First-principles data

## ordered Cd0.25Zn0.75Se (Pmm2, orthorhombic), Br replacing Se (Br_{Se}) (next to 4 Zn), biaxial ε∥ = +1.2% in (100) ({110} in cubic indices), 1/16 substitution
SevenNet-0+D3(BJ) (machine-learned potential) results
energy of substitution: -0.23 eV